First-principles data

Experimentally, ZrAl3 (phase not stated) has a work function of 3.31 eV (1400 K, approximate). According to r2SCAN, the (112) surface of D023 zirconium trialuminide has a work function of 4.09 eV.
At the RPBE level, the (110) surface of TaSi [No. 71] shows an adsorption energy of CO by RPBE of -1.247 eV.
At the r2SCAN level, anti-ThCr2Si2-type Gd2BiO2 (face: (0 0 1), rich: Bi) shows a surface energy of the lowest termination of (001) at the Bi-rich limit of 0.69 J/m² and a work function of the lowest termination of (001) at the Bi-rich limit of 4.73 eV.
At the a search for surface states (r2SCAN) level, Zn2SnSiP4 [I-4] (remark: may differ on a face or cut of like energy) shows a computed reach of empty surface states into the gap of 0.66 eV, a computed reach of filled surface states into the gap of 0.00 eV and a computed part of the gap that surface states fill of 0.66 eV.